compound	space group	case	theory	mean atomic volume [Å³ per atom]
W4Ti3	R3m	-	r2SCAN+D3(BJ)-ATM+SOC	16
RbCu3S2	C2/m	-	BEEF-vdW	20
Al3PAs2	P3m1	-1% uniaxial strain along [1-100]	r²SCAN	22
MgCdSe2	Pmc21	-	PET-OMAD-S (machine-learned potential)	27